Simulation summary

crystal; symmetry; case; method; defect formation energy [eV]
Mg2CdZnO4; P3m1; neutral point defect Vac(Zn), vs. pure elements, 32 atoms/cell; DFT-r2SCAN; 6.2
ordered CdS0.5Se0.5; P3m1; neutral point defect Se(i), vs. pure elements, 36 atoms/cell; DFT-PBE; 1.5